Crystal & Symmetry & Method & Result \\
\hline
Ba2LaAg6 & P6/mmm, no. 191 & r²SCAN & electrons per atom (filled shells, Ag 4d) 9.9; band centre from the Fermi level (filled shells, Ag 4d) -4.99 eV \\
Eu2O2Te & I4/mmm, no. 139 & r²SCAN & electrons per atom (filled shells, Te 5s) 1.7; band centre from the Fermi level (filled shells, Te 5s) -10.23 eV; electrons per atom (filled shells, Te 5p) 4.4; band centre from the Fermi level (filled shells, Te 5p) -1.63 eV \\
TlLuTe2 & R-3m, no. 166 & r²SCAN+rVV10 & electrons per atom (filled shells, Te 5s) 1.7; band centre from the valence band top (filled shells, Te 5s) -11.50 eV; electrons per atom (filled shells, Te 5p) 4.5; band centre from the valence band top (filled shells, Te 5p) -2.96 eV \\
C23H34O3 & P1, no. 1 & r²SCAN+rVV10 & electrons per atom (filled shells, C 2p) 2.9; band centre from the valence band top (filled shells, C 2p) -4.33 eV; electrons per atom (filled shells, H 1s) 0.7; band centre from the valence band top (filled shells, H 1s) -4.82 eV; electrons per atom (filled shells, O 2p) 4.6; band centre from the valence band top (filled shells, O 2p) -3.56 eV \\